Calculated properties

cubic PtIn4 (Im-3m) | DFT-PBEsol (remark: doubtful) | density of states within about 0.2 eV of the Fermi level: 0.541 states/eV per atom
hexagonal ScSi2 (scandium disilicide) (P6/mmm) | DFT-PBEsol | density of states within about 0.2 eV of the Fermi level: 0.577 states/eV per atom | mean Fermi velocity: 6.387 10⁵ m/s | energy relative to the Cmcm structure: 161.8 meV/atom
Sr2Cu3O5 (Immm), -1.5% biaxial strain in the (001) plane | DFT-r2SCAN | density of states within about 0.2 eV of the Fermi level: 0.360 states/eV per atom | mean in-plane stress, positive in tension: -3.451 GPa
L10 AuCu (P4/mmm), -4.5% biaxial strain in the (100) plane, other dimensions held | r2SCAN+SOC | density of states within about 0.2 eV of the Fermi level: 0.254 states/eV per atom | mean Fermi velocity: 11.66 10⁵ m/s | energy relative to the unstrained cell: 73.62 meV/atom | mean in-plane stress, positive in tension: -20.11 GPa
tetragonal BaPbCoGe2 (I4mm) | DFT-r2SCAN | density of states within about 0.2 eV of the Fermi level: 0.527 states/eV per atom
tetragonal La2Ni3MnSn4 (P-4m2) | DFT-r2SCAN (remark: not the ground state) | density of states within about 0.2 eV of the Fermi level: 0.567 states/eV per atom | spin polarisation near the Fermi level: -6.94 % | largest spin moment on one atom: 4.063 μB
orthorhombic Hf4Mn (Ibam) | DFT-PBEsol | density of states within about 0.2 eV of the Fermi level: 1.169 states/eV per atom | spin polarisation near the Fermi level: -7.03 % | largest spin moment on one atom: 0.693 μB
tetragonal FeCo3Al2 (P4/mmm), +1% uniaxial deformation along [001], cell otherwise fixed | MGGAC | density of states within about 0.2 eV of the Fermi level: 0.222 states/eV per atom | spin polarisation near the Fermi level: 31.39 % | largest spin moment on one atom: 3.038 μB
monoclinic HgPbZn2Te4 (C2/m) | DFT-r2SCAN | density of states within about 0.2 eV of the Fermi level: 0.305 states/eV per atom
tetragonal YZr2Al4 (I4/mmm) | DFT-PBEsol | density of states within about 0.2 eV of the Fermi level: 1.004 states/eV per atom
rhombohedral PtIn2SnO6 (R3) | optB88-vdW (remark: doubtful: the average over energy may be far from the value at the Fermi level itself, and can even change the other way) | density of states within about 0.2 eV of the Fermi level: 0.400 states/eV per atom
tetragonal UFeGa5 (P4/mmm), uniaxial strain ε = +3% along [110] | optB88-vdW | density of states within about 0.2 eV of the Fermi level: 1.056 states/eV per atom | largest spin moment on one atom: 0.000 μB